{"compound": "Ca2PbTe3", "space_group": "P-3m1", "method": "mTASK", "directionally averaged hole effective mass (harmonic mean) [mₑ]": 0.372}
{"compound": "ZrSn2S3Se3", "space_group": "P3m1", "method": "r2SCAN+D3(BJ)", "directionally averaged hole effective mass (harmonic mean) [mₑ]": 0.289}
{"compound": "Al6As5Sb", "space_group": "P-4m2", "method": "TASK", "remark": "doubtful", "directionally averaged hole effective mass (harmonic mean) [mₑ]": 0.348}
{"compound": "Cd2Mg3ZnS6", "space_group": "P1", "method": "r2SCAN meta-GGA", "directionally averaged hole effective mass (harmonic mean) [mₑ]": 0.559, "max. Γ phonon freq. (computed cell) [cm^-1]": 359.4, "enthalpy of mixing ΔH_mix from the Cc end members CdZn2S3 and CdMg2S3 [meV/atom]": 3.648}
{"compound": "Al5P3As2", "space_group": "Imm2", "method": "optB88-vdW", "directionally averaged hole effective mass (harmonic mean) [mₑ]": 0.420}
{"compound": "Ba2AuO2F", "space_group": "R-3m", "method": "optB86b-vdW", "remark": "doubtful", "directionally averaged hole effective mass (harmonic mean) [mₑ]": 3.851}
{"compound": "Ca2BiNbO6", "space_group": "R-3", "method": "DFT (PBEsol)", "directionally averaged hole effective mass (harmonic mean) [mₑ]": 0.515, "G_H [GPa]": 61.77, "VRH Young's modulus [GPa]": 160.2, "stiffness matrix element C11 [GPa]": 246.0, "stiffness matrix element C12 [GPa]": 115.5}
{"compound": "Cd5HgSe2Te4", "space_group": "C2", "method": "r2SCAN meta-GGA", "directionally averaged hole effective mass (harmonic mean) [mₑ]": 0.179, "max. Γ phonon freq. (computed cell) [cm^-1]": 169.2, "enthalpy of mixing ΔH_mix from the I-4m2 end members Hg3SeTe2 and Cd3SeTe2 [meV/atom]": 5.503}
{"compound": "YInO2S", "space_group": "P4mm", "method": "DFT (PBEsol)", "remark": "doubtful", "directionally averaged hole effective mass (harmonic mean) [mₑ]": 0.667}
{"compound": "CdZn3SeTe3", "space_group": "Amm2", "method": "r2SCAN meta-GGA", "directionally averaged hole effective mass (harmonic mean) [mₑ]": 0.235}
{"compound": "Al3As2Sb", "space_group": "P3m1", "method": "mTASK", "directionally averaged hole effective mass (harmonic mean) [mₑ]": 0.283}
{"compound": "NbRuBi", "space_group": "F-43m", "method": "r2SCAN meta-GGA", "directionally averaged hole effective mass (harmonic mean) [mₑ]": 0.639}